Computed values

According to PBEsol, As substituting for O (site 3 of 5) in K2MgH4Cr2O10 (P-1) (1 in 20) has a substitution energy of 5.5 eV.

At the HSE06 level, the (100) face of Sc₂S (P4/nmm) (10.8 Å slab) shows a theoretical band gap of 0.0 eV.

At the PBEsol+DMFT level, Ir₂CoZn (P4mm) shows a largest lasting moment of a d shell in the paramagnet of 0.467 μB, a largest instantaneous moment of a d shell of 1.492 μB and a mass enhancement of the quasiparticles of 1.437.

At the r²SCAN level, Mn₅ZnGa₂ (I4/mmm) (remark: doubtful) shows an elastic constant C44 of 82.83 GPa, a Poisson's ratio (Hill average) of 0.234, a longitudinal speed of sound in a polycrystal of 4.810 km/s, a transverse speed of sound in a polycrystal of 2.836 km/s and an elastic Debye temperature of 386.7 K.

At the HSEsol level, the (101̄0) face of NiWP₂ (P6₃/mmc) (5.7 Å slab) shows a density of states within about 0.2 eV of the Fermi level of 0.439 states/eV per atom.

According to PBEsol, a cobalt dopant on a nickel site (Co_Ni) (next to 9 Ni and 3 Pd) in PtPdNi₂ (R3̄m) (Co doping level: 6.25%) has a lattice constant a of 2.650 Å, a lattice constant c of 50.83 Å, a mean distance from the doped site to its 12 nearest neighbours of 2.575 Å and a change in volume per atom of 0.045 %.

According to r2SCAN+D3(BJ), a freestanding sheet of VP₂S₆ (R3) (number of layers: 1) has a formation energy of -0.5 eV per atom.

According to LDA, HfU3N4 (Pm-3m) has a density of states within about 0.4 eV of the Fermi level of 1.402 states/eV per atom, a spin polarisation near the Fermi level of 23.43 %, a shear modulus (Hill average) of 107.7 GPa, a Young's modulus (Hill average) of 284.5 GPa, a highest zone-centre vibration of the computed cell of 464.2 cm⁻¹ and a largest spin moment on one atom of 0.542 μB.